Computed values

Compound & Space group & System & Method & Remark & Result \\
\hline
GeSnSTe & R3m, #160 & S-site N (N_S), 1 in every 7 substituted & LAK & doubtful: it includes the strain energy of another functional's geometry & substitution energy 2.69 eV \\
In2AlGaSb3As & P1 & Hg substituting for In (next to 1 As and 3 Sb), 1 in 8 & r2SCAN meta-GGA & - & cell parameter a 4.382 angstrom; length of lattice vector b 7.644 angstrom; c 7.645 angstrom; ⟨d_NN⟩ (dopant site, 4-fold coordination) 2.739 angstrom; atomic volume change ΔΩ/Ω_0 -0.351 % \\
MgCdSn2P4 & I-4, #82 & Cd-site In (In_Cd), 1 in every 4 substituted & DFT-LDA & doubtful: it includes the strain energy of another functional's geometry & substitution energy 0.56 eV \\
ordered Hf0.5Ti0.5S2 & P-3m1, #164 & - & PBE+D3(BJ) & - & computed energy gap between occupied and unoccupied states 0.127 eV \\
ordered Sn0.25Si0.75 (11-20) surface & P3m1, #156 & slab thickness 4.0 Å, H-passivated & HSE06 hybrid DFT & - & computed minimum direct band gap 3.888 eV \\
TiSnSi8C10 & R3m, #160 & - & DFT (PBEsol) & doubtful & VRH shear modulus G 128.5 GPa; E_VRH 318.4 GPa; elastic stiffness constant C11 421.4 GPa; elastic stiffness constant C12 110.3 GPa; elastic stiffness constant C13 73.07 GPa; elastic stiffness constant C33 473.1 GPa \\
ScCoSn & Fmmm, #69 & - & PET-OMat-S (machine-learned potential) & - & bulk modulus 95 GPa \\
In3ScAl2N6 & P31m & Mg substituting for In, 1 in 9 & DFT-LDA & doubtful: it includes the strain energy of another functional's geometry & substitution energy -0.01 eV \\
MgTiO3 (100) surface & C2/m, #12 & t_film = 6.3 Å & MACE-MPA-0 (machine-learned potential) & - & surface formation energy 0.19 J m⁻² \\
MnP-type PtSi & - & neutral Pt self-interstitial (Pt_i), supercell of 32 atoms & DFT (PBE) & - & largest atomic shift in the host crystal 0.376 angstrom \\
IrCo & R-3m & - & DFT (PBE) & not the ground state & magnetic moment 0.83 μB/atom \\
MgHg3SO3 & P3m1, #156 & - & PBE0 & doubtful: the k-mesh, or the interpolation on it, may be too coarse & computed bandgap energy 0.79 eV \\
GaSnTe2 (110) surface & P4/mmm, #123 & t_film = 6.1 Å & r2SCAN meta-GGA & - & N(E) within ~0.2 eV of E_F 0.466 states/eV per atom \\
InGa2Al2As5 (100) surface & I-4m2, #119 & t_film = 4.1 Å & DFT (PBEsol) & - & ionization potential 5.19 eV \\
Al3AsSb2 (11-20) surface & P3m1, #156 & t_film = 10.6 Å & PBE+D3(BJ) & - & ionization potential 4.95 eV \\
HfSnGe2O8 & C222, #21 & - & DFT (PBE) & - & v_t (polycrystal) 3.082 km/s; Debye temperature from elastic wave velocities 442.3 K \\